{"compound": "the gas-phase reaction Ru(MeCp)(dmpd) + NH3 → Ru(dmpd)(NH2) + MeCpH", "system": "dmpd: 2,4-dimethylpentadienyl", "method": "PBE0-D3(BJ)", "magnitude of the transition state's imaginary frequency [cm-1]": 936, "N-H distance in the transition state (breaking bond) [Å]": 1.455, "Ru-C distance in the transition state (breaking bond) [Å]": 2.982, "C-H distance in the transition state (forming bond) [Å]": 1.258, "Ru-N distance in the transition state (forming bond) [Å]": 2.056}
{"compound": "O vacancy with added Cl near the amorphous SiO₂/amorphous InGaZnO₄ interface (model 2)", "system": "within non-crystalline InGaZnO₄, 6.6 Å from interface no. 1", "method": "HISS", "remark": "one site in one model; shallow levels aren't counted", "stable charge across the gap of amorphous InGaZnO4 [e]": 1}
{"compound": "SiCl₃OSiCl₂ + Cl⁻ channel of DEA to gaseous (SiCl₃)₂O", "system": "parent molecule: hexachlorodisiloxane", "method": "B2GP-PLYP-D3(BJ)//ωB97X-D3(BJ)", "remark": "not checked against measurements", "thermochemical threshold energy at 0 K [eV]": 1.23}
{"compound": "Mo(110) slab with a p(2×1) array of O adatoms in threefold-coordinated hollows (½ monolayer)", "system": "O atom (bonded to C) of intact adsorbed tricarbonyl(1,3-cyclohexadiene)ruthenium, 0.89 nm⁻² coverage", "method": "PBEsol ΔSCF on r²SCAN+rVV10 geometries", "remark": "not checked against measurements; at best metastable, as a reacted form is lower", "core-level O 1s binding-energy shift (relative to O bonded to C in gaseous Ru(chd)(CO)3, after adding the adsorbate-free surface's work function) [eV]": -1.10}
{"compound": "amorphous InGaZnO4", "system": "In atom (bonded to 6 O; 3.33 Å from the defect) at an O vacancy holding one H (charge +1; as H on metal; the missing O was bonded to 2 In and 1 Ga; nearest metals Ga at 1.9 Å, In at 2.1 Å, In at 2.7 Å, In at 3.5 Å and In at 3.6 Å)", "method": "DFT-r2SCAN", "remark": "such values missed their lab check, which had only other elements; a learned potential made the glass", "quadrupole coupling C_Q of ¹¹⁵In [MHz]": 143, "field-gradient asymmetry η": 0.31}
{"compound": "O-bound Ru(CO)₃(TMM·H) complex from the reaction of Ru(TMM)(CO)₃ (TMM = trimethylenemethane) with surface O-H on amorphous SiO₂ having 4.1 OH per nm²", "system": "H2 adsorbed, 1.45 nm² surface unit cell", "method": "rev-vdW-DF2//r²SCAN+rVV10", "remark": "not checked against measurements; one patch of a glass that a learned potential made; the slab has a lower form", "molecular adsorption energy (negative if bound) [eV]": -0.09}
{"compound": "gaseous P", "system": "name: phosphorus atom", "method": "ωB97M-V//ωB97X-D3(BJ)", "remark": "not checked against measurements", "adiabatic electron affinity [eV]": 0.78}
{"compound": "t-ZrO₂ (P42/nmc) with 3.12% N on the anion sites and 1.56% compensating O vacancies (per O site)", "system": "in-plane lattice fixed to that of the (001)-oriented polar phase under 0% biaxial strain, own lowest-energy orientation, Zr₃₂O₆₁N₂ supercell", "method": "DFT-PBEsol", "remark": "the same calculation in r2SCAN+rVV10 missed its lab check", "mean static permittivity (at fixed strain)": 50.3, "static permittivity normal to the film (at fixed strain, with its fourfold axis in the film's plane)": 64.5, "lowest principal static permittivity (at fixed strain)": 20.8, "middle principal static permittivity (at fixed strain)": 59.4, "highest principal static permittivity (at fixed strain)": 70.8}